DFT results

Compound  Space group  System  Method  Remark  Result
tetragonal Co2PtPd  P4/nmm  -  DFT-PBEsol  -  mean density of states in a window of roughly ±0.2 eV centred on E_F 0.974 states/eV per atom; electron spin polarization in an energy window around E_F -60.88 %; maximum atom-resolved spin moment 1.915 μB; orbital magnetic moment of the most magnetic element 0.076 μB; polycrystalline shear modulus in the Voigt-Reuss-Hill approximation 112.3 GPa; polycrystalline Young's modulus (Hill) 290.7 GPa
monoclinic Au4Ag2Cd3  C2/m  -  DFT-HSE06  doubtful  mean density of states in a window of roughly ±0.2 eV centred on E_F 0.240 states/eV per atom
La4PdPtAl2  Pmm2  -  DFT-PBEsol  -  mean density of states in a window of roughly ±0.2 eV centred on E_F 1.147 states/eV per atom
Lu4PAsSb2  P2/m  -  vdW-DF-C09  -  mean density of states in a window of roughly ±0.2 eV centred on E_F 0.157 states/eV per atom
trigonal HfZrWSe6  P312  -  OFR2  -  mean density of states in a window of roughly ±0.2 eV centred on E_F 0.622 states/eV per atom
cubic palladium monotelluride  Fm-3m  -  WC  -  mean density of states in a window of roughly ±0.2 eV centred on E_F 0.630 states/eV per atom; average Fermi velocity 9.351 10⁵ m/s
trigonal Hf6CN2  P-31m  (10-10)-plane biaxial strain: -0.5%  DFT-PBEsol  -  mean density of states in a window of roughly ±0.2 eV centred on E_F 0.864 states/eV per atom; total energy per atom referenced to zero strain 0.947 meV per atom; mean biaxial stress (tension positive) -1.987 GPa
VTiNbS6  Cm  -1.5% uniaxial strain along [010]  rev-vdW-DF2  -  mean density of states in a window of roughly ±0.2 eV centred on E_F 0.565 states/eV per atom; electron spin polarization in an energy window around E_F 6.05 %; maximum atom-resolved spin moment 0.895 μB; total energy per atom referenced to zero strain 2.083 meV per atom; axial stress under uniaxial loading (tensile positive) -2.289 GPa
tetragonal MnInGe  I4mm  -  DFT-r2SCAN  -  mean density of states in a window of roughly ±0.2 eV centred on E_F 0.585 states/eV per atom; average Fermi velocity 6.508 10⁵ m/s; electron spin polarization in an energy window around E_F -45.95 %; maximum atom-resolved spin moment 3.563 μB
cubic RhPt3  Pm-3m  (001)-plane biaxial strain: -1.2%  LAK  -  mean density of states in a window of roughly ±0.2 eV centred on E_F 1.794 states/eV per atom; average Fermi velocity 3.368 10⁵ m/s; total energy per atom referenced to zero strain 3.454 meV per atom; mean biaxial stress (tension positive) -3.240 GPa
Mo3Pt5  Pmm2  +2.4% uniaxial strain along [100]  DFT-r2SCAN  -  mean density of states in a window of roughly ±0.2 eV centred on E_F 0.816 states/eV per atom; total energy per atom referenced to zero strain 5.891 meV per atom; axial stress under uniaxial loading (tensile positive) 5.244 GPa
trigonal CV2  P-3m1  +2.4% [0001] uniaxial strain  DFT-r2SCAN  -  mean density of states in a window of roughly ±0.2 eV centred on E_F 0.390 states/eV per atom; average Fermi velocity 2.358 10⁵ m/s; total energy per atom referenced to zero strain 8.230 meV per atom; axial stress under uniaxial loading (tensile positive) 10.01 GPa
ScPt3Ge  P4mm  -  HSE12s  -  mean density of states in a window of roughly ±0.2 eV centred on E_F 0.321 states/eV per atom
hexagonal hafnium(III) nitride  P6_3/mmc  initial space group P63/mmc  vdW-DF-cx  -  mean density of states in a window of roughly ±0.2 eV centred on E_F 0.263 states/eV per atom
Ti4VIn3  I4/mmm  -  DFT-HSE06  -  mean density of states in a window of roughly ±0.2 eV centred on E_F 0.368 states/eV per atom
orthorhombic NiCu5Sn2  Pmm2  lattice fixed to that of AgCu5Sn2  mBEEF  -  mean density of states in a window of roughly ±0.2 eV centred on E_F 0.380 states/eV per atom
tetragonal Mn2AlGa  P4/mmm  lattice fixed to that of Mn2CuGa  DFT-PBEsol  -  mean density of states in a window of roughly ±0.2 eV centred on E_F 0.530 states/eV per atom; average Fermi velocity 4.524 10⁵ m/s; electron spin polarization in an energy window around E_F -24.50 %; maximum atom-resolved spin moment 2.319 μB; MAE (positive for easy axis) 0.132 meV per atom; MCA energy density (+ easy axis, − easy plane) 1.705 MJ/m³
orthorhombic TaMoPt8  Cmmm  -  SCAN  doubtful: the average over energy may be far from the value at the Fermi level itself, and can even change the other way  mean density of states in a window of roughly ±0.2 eV centred on E_F 0.982 states/eV per atom
C54 TiGe2  Fddd  +1% biaxial strain in the (010) plane, other dimensions held  rVV10+SOC  -  mean density of states in a window of roughly ±0.2 eV centred on E_F 0.408 states/eV per atom; total energy per atom referenced to zero strain 3.101 meV per atom; mean biaxial stress (tension positive) 2.932 GPa
trigonal WSnS2Se2  P3m1  -  SCAN  -  mean density of states in a window of roughly ±0.2 eV centred on E_F 0.236 states/eV per atom
orthorhombic In3Ga2N3Sb2  Imm2  -  TASK  -  mean density of states in a window of roughly ±0.2 eV centred on E_F 0.164 states/eV per atom
tetragonal Y3Ru2Al  P4/mmm  lattice fixed to that of Y3Ru2In  DFT-r2SCAN  -  mean density of states in a window of roughly ±0.2 eV centred on E_F 0.522 states/eV per atom; polycrystalline shear modulus in the Voigt-Reuss-Hill approximation 40.62 GPa; polycrystalline Young's modulus (Hill) 103.7 GPa; C11 159.4 GPa; C12 40.06 GPa; C13 52.43 GPa
tetragonal CdInN  P4/nmm  -  rev-vdW-DF2  -  mean density of states in a window of roughly ±0.2 eV centred on E_F 0.163 states/eV per atom
orthorhombic InCuSn8  C222  -  DFT-r2SCAN  -  mean density of states in a window of roughly ±0.2 eV centred on E_F 0.462 states/eV per atom
tetragonal FeCo3Zn4  P4/mmm  (001)-plane biaxial strain: -3%  DFT-PBEsol  -  mean density of states in a window of roughly ±0.2 eV centred on E_F 1.279 states/eV per atom; electron spin polarization in an energy window around E_F -73.58 %; maximum atom-resolved spin moment 2.305 μB; total energy per atom referenced to zero strain 11.51 meV per atom; mean biaxial stress (tension positive) -5.683 GPa
tetragonal PbSi3  P-4m2  -  DFT-r2SCAN  -  mean density of states in a window of roughly ±0.2 eV centred on E_F 0.041 states/eV per atom; polycrystalline shear modulus in the Voigt-Reuss-Hill approximation 44.78 GPa; polycrystalline Young's modulus (Hill) 110.6 GPa; C11 137.6 GPa; C12 24.52 GPa; C13 46.87 GPa
tetragonal HgTiPt6  P4/mmm  -  DFT-PBEsol  -  mean density of states in a window of roughly ±0.2 eV centred on E_F 0.746 states/eV per atom
orthorhombic Ta3W3Ti2  Immm  -  SG4  -  mean density of states in a window of roughly ±0.2 eV centred on E_F 1.079 states/eV per atom
tetragonal VAu5As  P4/mmm  lattice fixed to that of VPd5As  DFT-r2SCAN  -  mean density of states in a window of roughly ±0.2 eV centred on E_F 0.560 states/eV per atom; electron spin polarization in an energy window around E_F 38.13 %; maximum atom-resolved spin moment 2.550 μB; orbital magnetic moment of the most magnetic element 0.065 μB
orthorhombic Au3Al  Immm  -  DFT-r2SCAN  -  mean density of states in a window of roughly ±0.2 eV centred on E_F 0.230 states/eV per atom; average Fermi velocity 9.715 10⁵ m/s
C40 vanadium disilicide  P6_222  (11-20)-plane biaxial strain: -0.5%  SCAN  -  mean density of states in a window of roughly ±0.2 eV centred on E_F 0.539 states/eV per atom
ScRu2P2  I4/mmm  -  DFT-r2SCAN  -  mean density of states in a window of roughly ±0.2 eV centred on E_F 0.373 states/eV per atom